{"formula": "InB4Sb5", "sg": "Cm", "case": "Ge substituting for B (site 2 of 2), 1 in 12", "xc": "rMGGAC", "electronic DOS in a window of about ±0.4 eV centered on the Fermi energy [states/eV per atom]": 0.139}
{"formula": "BaAu2GaAl intermetallic", "sg": "Cmme", "case": "palladium substitutional on gold (5-fold site), sublattice concentration 1/12", "xc": "DFT (PBEsol)", "lattice parameter a [Å]": 6.553, "lattice constant b [Å]": 6.518, "c [Å]": 10.32, "average distance from the dopant site to its 5 nearest neighbors [Å]": 2.571, "atomic volume change ΔΩ/Ω0 [%]": -0.457}
{"formula": "Ba3 Bi2 Ni2 O12 Sr1", "sg": "P-4m2", "xc": "vdW-DF2", "remark": "doubtful: it includes the strain energy of another functional's geometry", "E_form [eV/atom]": -1.90}
{"formula": "nickel tin telluride Ni6SnTe2", "sg": "I4mm", "case": "(100) surface, d_slab = 3.7 Å", "xc": "DFT (PBEsol)", "electronic DOS in a window of about ±0.2 eV centered on the Fermi energy [states/eV per atom]": 1.180}